DFT results

| Compound | Symmetry | Method | Reflectance (450 nm) [%] | Reflectance (550 nm) [%] | Reflectance (633 nm) [%] | Reflectance (650 nm) [%] |
|---|---|---|---|---|---|---|
| Zr$_5$TiPd$_4$ | P4/mmm, #123 | r²SCAN | 42 | 56 | 64 | 65 |